Computed values

CsAgMgTe2 (space group I-4m2, tetragonal), [100] axis strained uniaxially by +1.5%
functional: DFT (PBEsol)
remark: without LO-TO splitting
maximum zone-center phonon frequency (no LO-TO splitting): 250 cm^-1

MnNiO2 (space group Cmmm, orthorhombic), pressure: 8 GPa
functional: hybrid DFT (HSE06)
mean atomic volume: 9.7 Å³ per atom